Crystal, Space group, System, Theory, Cell volume per atom [Å³ per atom]
B3N2P, I-4m2, at 10 GPa, GFN1-xTB (tight binding), 7.5
Sn2GeSi2, "R-3m, no. 166", -0.8% (0001) biaxial strain, PET-MAD-S 1.6 (machine-learned potential), 25.9